Q: What does r2SCAN+rVV10 give for H-terminated Ge(110) (one H per top Ge) with 0.7 O per nm² adsorbed (1.36 nm² cell) (remark: from a provisional projection)?
A: The pre-modification mean ICOHP of the Ge-Ge back bonds that survive, at surface Ge that becomes bonded to 1 added O is -5.32 eV and the mean ICOHP of remaining germanium–germanium back bonds after the modification at surface Ge attached to 1 added O is -5.34 eV.